At the r2SCAN+D3(BJ) level, Bi2Ge2O7 (space group C2/m) shows a mean atomic volume of 14.5 Å3/atom.